First-principles data

| crystal | space group | functional | density [g/cm³] |
|---|---|---|---|
| CaMgZr2N4 | R-3m | DFT-PBEsol | 5.18 |